At the HSE06 level, CaF2-type NiSi2 shows a calculated band gap of 0.00 eV.
At the vdW-DF-C09 level, LuScH2Br4 (space group P-3m1) (2/2 superlattice) shows a calculated band gap of 2.61 eV.
According to HSE06, Ti2Cu5Ni5 (space group Pmmm) (1/1 superlattice) has a calculated band gap of 0.00 eV.
According to N12-SX, Ga4P2AsSb (space group I-4) has a calculated band gap of 1.65 eV.
At the BEEF-vdW level, LaTa2Sn2 (space group I4/mmm) shows a calculated band gap of 0.00 eV.
At the r2SCAN level, WC-type RuC shows a calculated band gap of 0.00 eV.
At the HSE06 level, Y2CuInC (space group P4/mmm) shows a calculated band gap of 0.00 eV.
According to LDA, In2Se2TeS (space group Cm) (1/1 superlattice) (remark: doubtful: the gap is so narrow that the bands may be crossed or inverted) has a calculated band gap of 0.05 eV.
At the HSE06 level, Au2Ga (space group I4/mmm) shows a calculated band gap of 0.00 eV.
At the vdW-DF-cx level, inverse perovskite Sc3InC shows a calculated band gap of 0.00 eV.
According to HSE12s, a two-dimensional structure of TaNbCSe2 has a calculated band gap of 0.00 eV.
According to LDA, Nd2InTl (space group P4/mmm) has a calculated band gap of 0.00 eV.
At the LDA level, Pd2AgSn (space group Fm-3m) shows a calculated band gap of 0.00 eV.
According to PBEsol, FePtCo2Mn4Pd4 (space group P1) (4 + 4 superlattice) (remark: doubtful) has a calculated band gap of 0.00 eV.
At the HSE06 level, CuAgO3 (space group P2) (2/2 superlattice) (remark: doubtful: differences from other cells or methods may come from unequal k-meshes, smearings or other settings) shows a calculated band gap of 1.40 eV.
At the LDA level, VMoWSi3C6 (space group P3m1) (1/1 superlattice) shows a calculated band gap of 0.00 eV.
At the r2SCAN level, KEuO2 (space group R-3m) shows a calculated band gap of 0.24 eV.
At the r2SCAN level, LiCu2Pd2In (space group Imm2) (1/1 superlattice) shows a calculated band gap of 0.00 eV.
According to PBEsol, Ti2TaNbBi2 (space group P21/m) (2 + 2 superlattice) has a calculated band gap of 0.00 eV.
At the AM05 level, CrV2C (space group Cmcm) shows a calculated band gap of 0.00 eV.
According to HSE06, Sr2H2O2ClBr (space group P3m1) has a calculated band gap of 5.83 eV.
At the r²SCAN+SOC level, Ba3PtPd4Au4 (space group P2) (2 + 2 superlattice) shows a calculated band gap of 0.00 eV.
At the optPBE-vdW level, Ti2FeIr (space group Fm-3m) shows a calculated band gap of 0.00 eV.
At the r2SCAN level, Ba2La2Cu2Se3S3 (space group Pm) (1/1 superlattice) shows a calculated band gap of 1.02 eV.
Experimentally, Y (P63/mmc) has a band gap of 0 eV (α, a metal, no gap). At the LDA level, hcp Y (space group P63/mmc) shows a calculated band gap of 0.00 eV.
At the HSEsol level, 4H-GeC shows a calculated band gap of 2.96 eV.
According to TM, HfPdRuCu (space group P4/mmm) (2/2 superlattice) has a calculated band gap of 0.00 eV.
According to HSE06, Ag4PtAu (space group P-3m1) (1/1 superlattice) has a calculated band gap of 0.00 eV.
According to sX-LDA, HfVSe4 (space group P-3m1) (1/1 superlattice) has a calculated band gap of 0.00 eV.
At the PBE0 level, 2H delafossite CuAlO2 shows a calculated band gap of 4.26 eV.
According to r2SCAN, YCoBi2 (space group P4/nmm) has a calculated band gap of 0.00 eV.
According to OFR2, In8TeSeS2 (space group Pmm2) (1/1 superlattice) has a calculated band gap of 0.00 eV.